Crystal & Symmetry & Functional & Electrons per atom (filled shells, Rb 4p) & Band centre from the valence band top (filled shells, Rb 4p) [eV] & Electrons per atom (filled shells, K 3p) & Band centre from the valence band top (filled shells, K 3p) [eV] & Electrons per atom (filled shells, I 5p) & Band centre from the valence band top (filled shells, I 5p) [eV] \\
\hline
Rb2K3IO6 & C2/m & r2SCAN meta-GGA & 5.9 & -10.23 & 6.0 & -12.32 & 1.5 & -5.31 \\